Q: What does r²SCAN give for the (100) surface plane of cubic intermetallic HfMoZn$_{4}$ (space group F$\bar{4}$3m)?
A: The surface energy per unit area is 2.02 J/m².

Q: What does r²SCAN give for the (110) surface of Cu16Cd8Si8TeSe24S7 (space group Cm)?
A: The surface energy per unit area is 0.49 J/m².

Q: What does GGA-PBEsol give for the (101) surface plane of orthorhombic scandium germanide Sc$_{5}$Ge$_{4}$ (space group Pnma)?
A: The surface energy per unit area is 1.37 J/m².

Task: estimate the r²SCAN result for the (11$\bar{2}$0) surface plane of hexagonal vanadium digermanide (space group P6$_{2}$22).
Answer: surface energy per unit area 1.29 J/m²

Q: What does r2SCAN+rVV10 give for the (20$\bar{1}$) surface plane of monoclinic TlSb$_{15}$Br$_{48}$ (space group Cm)?
A: The surface energy per unit area is 0.13 J/m².

Task: estimate the r²SCAN result for the (311) surface plane of cubic tungsten molybdenum germanide W$_{7}$Mo$_{24}$Ge (space group Fm$\bar{3}$m).
Answer: surface energy per unit area 3.36 J/m²

Task: estimate the r2SCAN+rVV10 result for the (021) surface plane of monoclinic potassium sodium aluminum selenide KNa$_{3}$Al$_{4}$Se$_{6}$ (space group C2/m).
Answer: surface energy per unit area 0.54 J/m²

Task: estimate the r²SCAN result for the (100) surface of FeGa4Al (space group I4/mcm).
Answer: surface energy per unit area 1.05 J/m²